Simulation summary

Q: What does DFT-HSE06 give for F in an interstitial position next to a Si vacancy defect in 4H-carborundum [P63mc, #186] (4H polytype, charge -1, spin 1, on the hexagonal site of Si, about Cs symmetry, nucleus: Si with 4 C at 1.81 to 1.91 Å, 1.81 Å from the atom with the most spin, mean of 2 alike)?
A: The net spin on the atom (in its Voronoi cell) is 0.004 electrons, the net s spin on the atom (in its PAW sphere) is -0.003 electrons, the net p spin on the atom (in its PAW sphere) is -0.006 electrons and the net d spin on the atom (in its PAW sphere) is 0.007 electrons.

Task: estimate the r²SCAN on HSE06 geometries result for vanadium in an interstitial position in c-elemental silicon (charge +2, spin 3/2, about Td symmetry, nucleus: Si with 4 Si at 2.35 to 2.36 Å, 5.96 Å from the atom with the most spin, mean of 12 alike).
Answer: net spin on the atom (in its Voronoi cell) 0.004 electrons

Q: What does PBEsol on HSE06 geometries give for F on O's site next to interstitial N in monoclinic HfO2 [P21/c] (charge +1, spin 1/2, on the O site with 3 Hf at a mean 2.08 Å, about C1 symmetry, nucleus: F with 3 Hf at 2.15 to 2.26 Å and 1 O at 2.45 Å, part of the defect, 2.54 Å from the atom with the most spin) (remark: this charge is never the stable one)?
A: The net spin on the atom (in its Voronoi cell) is 0.003 electrons.

Q: What does r²SCAN on HSE06 geometries give for F on O's site next to interstitial H in alpha-quartz SiO2 [P3221] (charge -1, spin 1/2, about C1 symmetry, nucleus: F with 1 Si at 1.68 Å, part of the defect, 2.79 Å from the atom with the most spin) (remark: this charge is never the stable one)?
A: The net spin on the atom (in its Voronoi cell) is 0.041 electrons.

Task: estimate the PBEsol on HSE06 geometries result for B on Si's site next to C on N's site in β-Si3N4 [P63/m] (charge +1, spin 1/2, on the N site with 3 Si at a mean 1.73 Å, about C1 symmetry, nucleus: Si with 4 N at 1.71 to 1.91 Å, 2.81 Å from the atom with the most spin).
Answer: net spin on the atom (in its Voronoi cell) 0.023 electrons